With PBEsol against the same mixture relaxed again, we obtain for Lu5W2N5 in I4/mmm (compare: mixture) an E(compound) − E(competing-phase mixture) in PBEsol of 64 meV atom⁻¹.
With PBEsol against the same mixture relaxed again, we obtain for lanthanum cerium oxide (LaCeO2) in #187 (compare: mixture) an E(compound) − E(competing-phase mixture) in PBEsol of 163 meV atom⁻¹.
With PBEsol against the same mixture relaxed again, we obtain for chromium rhenium nitride (CrRe3N2) in #38 (compare: mixture) an E(compound) − E(competing-phase mixture) in PBEsol of -22 meV atom⁻¹.